Calculated properties

With r2SCAN+rVV10, we obtain for the etch step (*Ge)(*GeH)GeF2 + HF(g) + HF(g) → (*Ge)GeF3 + *GeH2 + HF(g) (HF breaking the Ge-Ge chain bond, with a second HF as the proton's relay; once the site has reacted with 1 HF) on hydrogen-terminated germanium (110) with one Ge-H bond per top-layer atom (1.36 nm² surface cell) a length of the new Ge-F bond in the product of 1.76 Å and a length of the new Ge-H bond in the product of 1.54 Å.